According to DFT-r2SCAN, B2 Mn5 Mo2 W1 [P4/mbm] has a formation energy of -0.05 eV/atom. According to DFT-r2SCAN, Ga2 Rh3 Ta1 [P4/mmm] has an elastic shear modulus of 105 GPa, a modulus of elasticity in tension of 275 GPa, a Poisson ratio (ν) of 0.30, a crystallographic density D_x of 12.3 g/cm3, a modulus of hydrostatic compression of 233 GPa and a universal elastic anisotropy (A_U) of 0.12. At the DFT-r2SCAN level, Cr1 Fe1 V2 [Fm3̄m] shows an average QTAIM atomic volume of V of 11.1 Å³, an average QTAIM atomic volume of Cr of 13.7 Å³ and an average QTAIM atomic volume of Fe of 15.0 Å³. At the DFT-r2SCAN level, Ca1 Mg3 Ni8 [R3m] shows a density of states at the Fermi level of 0.76 per eV per atom. At the r²SCAN shifted to the HSE06 gap level, ordered Mg₀.₂₅Zn₀.₇₅O [Cm] shows a static index of refraction (electronic only) of 1.85, an optical permittivity ε_opt of 3.42, a n(589 nm) of 1.90, a double refraction at long wavelengths of 0.010, a birefringence Δn at 589 nm of 0.011 and an Abbe number of 17. According to r²SCAN+rVV10 shifted to the HSE06 gap, C₁₁H₁₁N₃O₂ [P1̄] has a 589 nm refractive index along an indicatrix axis inclined at 29° to a of 1.59, a refractive index at 589 nm for light polarized at 46° to b of 2.32 and a principal index of refraction at λ = 589 nm with vibration direction 37° from c of 3.56. At the r²SCAN+rVV10 level, Ba1 Br6 K2 Rb3 [C2/m] shows a reflectance dip wavelength of 610 nm and a dip reflectance of 2 %. According to DFT-r2SCAN, BaPt2In2 [C2/c] has an unscreened intraband plasma energy of 3.72 eV, a smallest principal Drude plasma energy ħω_p of 3.06 eV, a lowest plasmon energy of 10.36 eV, a LSPR quality factor −ε′/ε″ (λ = 633 nm) of 0.52, an absorptance averaged over the solar spectrum in the opaque limit of 42 % and a luminous transmittance T_lum for a 10 nm thin film of 39 %.